Within DFT (PBEsol), the band of the bend of OH bonded to Mo (one mode per cell) at the reacting site after the step O-MoCl4* + H2O + H2O → O-MoCl3(OH)* + HCl + H2O (earlier: MoCl5 binds at O-H and loses Cl as HCl) on SiO2(101) (α-cristobalite, 4.9 single silanols/nm²) (1.6 nm² surface cell) (remark: such values missed their lab check in r2SCAN+rVV10; the product may have lower forms) is found to have a harmonic normal-mode frequency of 819 cm-1.
A Zn atom (bonded to 4 O at 1.92 to 2.15 Å) in non-crystalline In–Ga–Zn oxide with [In]:[Ga]:[Zn] = 4:2:3 (sample 4, generated by quenching, no defect introduced) was studied in r2SCAN with semicore states (remark: such values missed their lab check; a learned potential made the glass), where its ⁶⁷Zn NMR quadrupolar coupling parameter C_Q equals -27.9 MHz.